{"formula": "isolated Mn_ad on Cu(100) (biaxial tension, ε = 1.5%)", "xc": "PBEsol", "remark": "the same calculation in r2SCAN+rVV10 missed its lab check on metal adatoms", "adsorption energy from the free atom (negative if bound) [eV]": -3.079}